Simulation summary

[PBEsol on rescaled r2SCAN geometries] IrAl (space group Pm-3m), free-standing 0.44 nm diameter [111] nanowire, 6 atoms per repeat, as Al3Ir3, 300 K, current along the wire (remark: not checked against measurements): ballistic-limit conductance (chemical potential shift Δμ = -0.2 eV) = 2.32 G₀, ballistic-limit conductance (chemical potential shift Δμ = -0.1 eV) = 2.40 G₀, ballistic-limit conductance (chemical potential shift Δμ = +0.1 eV) = 2.96 G₀, ballistic-limit conductance (chemical potential shift Δμ = +0.2 eV) = 2.46 G₀
[RPBE on rescaled r2SCAN geometries] molybdenum (space group Im-3m), freestanding nanowire (growth direction [111], diameter 0.47 nm), 3 atoms/cell, 300 K, I ∥ wire axis (remark: not checked against measurements; the relaxation wasn't fully converged; functionals differ widely on its moments; another spin state competes): ballistic Landauer conductance = 6.94 G₀, ballistic Landauer conductance per cross-sectional area G/A = 3.08 ×10¹⁵ S/m², specific ballistic conductance (G/A) divided by its bulk value = 2.52, bulk-normalized conductivity (CRTA, same τ as bulk) = 1.57
[RPBE on rescaled PBEsol geometries] platinum (space group Fm-3m), freestanding nanowire (growth direction [100], diameter 0.44 nm), 4 atoms/cell, 300 K, I ∥ wire axis (remark: not checked against measurements): ballistic Landauer conductance = 3.93 G₀, ballistic Landauer conductance per cross-sectional area G/A = 1.91 ×10¹⁵ S/m², specific ballistic conductance (G/A) divided by its bulk value = 0.928, bulk-normalized conductivity (CRTA, same τ as bulk) = 0.753, majority-spin ballistic conductance fraction G_maj/(G_maj + G_min) = 49 %
[DFT-r2SCAN] tungsten carbide (space group P-6m2), freestanding nanowire (growth direction [2-1-10], diameter 0.43 nm), 4-atom W2C2 repeat unit, axial transport at 300 K (remark: not checked against measurements; partly reconstructed from the ideal cut; another spin state competes): ballistic-limit conductance (chemical potential shift Δμ = -0.2 eV) = 1.98 G₀, ballistic-limit conductance (chemical potential shift Δμ = -0.1 eV) = 2.07 G₀, ballistic-limit conductance (chemical potential shift Δμ = +0.1 eV) = 2.99 G₀, ballistic-limit conductance (chemical potential shift Δμ = +0.2 eV) = 2.98 G₀
[PBEsol on rescaled r2SCAN geometries] nickel monoaluminide (space group Pm-3m), freestanding nanowire (growth direction [100], diameter 0.91 nm), 16-atom Al8Ni8 repeat unit, axial transport at 300 K (remark: not checked against measurements; functionals differ widely on its moments): ballistic Landauer conductance = 11.4 G₀, ballistic Landauer conductance per cross-sectional area G/A = 1.35 ×10¹⁵ S/m², specific ballistic conductance (G/A) divided by its bulk value = 1.36, bulk-normalized conductivity (CRTA, same τ as bulk) = 0.773
[RPBE on rescaled r2SCAN geometries] tantalum mononitride (space group P-6m2), freestanding nanowire (growth direction [2-1-10], diameter 1.14 nm), 28-atom Ta14N14 repeat unit, axial transport at 300 K (remark: not checked against measurements): ballistic Landauer conductance = 5.79 G₀, ballistic Landauer conductance per cross-sectional area G/A = 0.429 ×10¹⁵ S/m², specific ballistic conductance (G/A) divided by its bulk value = 10.4, bulk-normalized conductivity (CRTA, same τ as bulk) = 10.4, majority-spin ballistic conductance fraction G_maj/(G_maj + G_min) = 51 %
[PBEsol on rescaled r2SCAN geometries] copper dialuminide (space group I4/mcm), freestanding nanowire (growth direction [100], diameter 1.48 nm), 72-atom Al48Cu24 repeat unit, axial transport at 300 K (remark: not checked against measurements; partly reconstructed from the ideal cut; the k-mesh may miscount a channel): ballistic Landauer conductance = 12.2 G₀, ballistic Landauer conductance per cross-sectional area G/A = 0.544 ×10¹⁵ S/m², specific ballistic conductance (G/A) divided by its bulk value = 0.570, bulk-normalized conductivity (CRTA, same τ as bulk) = 0.337
[PBEsol + non-self-consistent spin-orbit coupling on rescaled r2SCAN geometries] elemental silver (space group Fm-3m), freestanding nanowire (growth direction [111], diameter 0.56 nm), 10 atoms/cell, 300 K, I ∥ wire axis (remark: not checked against measurements; partly reconstructed from the ideal cut): ballistic-limit conductance (chemical potential shift Δμ = -0.2 eV) = 3.00 G₀, ballistic-limit conductance (chemical potential shift Δμ = -0.1 eV) = 3.00 G₀, ballistic-limit conductance (chemical potential shift Δμ = +0.1 eV) = 3.00 G₀, ballistic-limit conductance (chemical potential shift Δμ = +0.2 eV) = 2.89 G₀
[RPBE on rescaled r2SCAN geometries] rhodium aluminide (space group Pm-3m), freestanding nanowire (growth direction [110], diameter 1.52 nm), 58-atom Al29Rh29 repeat unit, axial transport at 300 K (remark: not checked against measurements; its moments gain little, and may vanish with more k-points; the k-mesh may miscount a channel): ballistic-limit conductance (chemical potential shift Δμ = -0.2 eV) = 7.23 G₀, ballistic-limit conductance (chemical potential shift Δμ = -0.1 eV) = 8.71 G₀, ballistic-limit conductance (chemical potential shift Δμ = +0.1 eV) = 8.79 G₀, ballistic-limit conductance (chemical potential shift Δμ = +0.2 eV) = 8.80 G₀
[PBEsol on rescaled r2SCAN geometries] molybdenum disilicide (space group I4/mmm), freestanding nanowire (growth direction [110], diameter 0.82 nm), 18-atom Mo6Si12 repeat unit, axial transport at 300 K (remark: not checked against measurements; functionals differ widely on its moments; its moments gain little, and may vanish with more k-points): ballistic-limit conductance (chemical potential shift Δμ = -0.2 eV) = 3.04 G₀, ballistic-limit conductance (chemical potential shift Δμ = -0.1 eV) = 5.10 G₀, ballistic-limit conductance (chemical potential shift Δμ = +0.1 eV) = 4.54 G₀, ballistic-limit conductance (chemical potential shift Δμ = +0.2 eV) = 3.19 G₀
[DFT-r2SCAN] gold (space group Fm-3m), freestanding nanowire (growth direction [110], diameter 0.55 nm), 4 atoms/cell, 300 K, I ∥ wire axis (remark: not checked against measurements): ballistic-limit conductance (chemical potential shift Δμ = -0.2 eV) = 2.96 G₀, ballistic-limit conductance (chemical potential shift Δμ = -0.1 eV) = 3.00 G₀, ballistic-limit conductance (chemical potential shift Δμ = +0.1 eV) = 3.00 G₀, ballistic-limit conductance (chemical potential shift Δμ = +0.2 eV) = 3.02 G₀
[r2SCAN on rescaled PBEsol geometries] cobalt aluminide (space group Pm-3m), freestanding nanowire (growth direction [111], diameter 0.84 nm), 24-atom Al12Co12 repeat unit, axial transport at 300 K (remark: not checked against measurements): ballistic-limit conductance (chemical potential shift Δμ = -0.2 eV) = 4.40 G₀, ballistic-limit conductance (chemical potential shift Δμ = -0.1 eV) = 3.64 G₀, ballistic-limit conductance (chemical potential shift Δμ = +0.1 eV) = 3.35 G₀, ballistic-limit conductance (chemical potential shift Δμ = +0.2 eV) = 2.55 G₀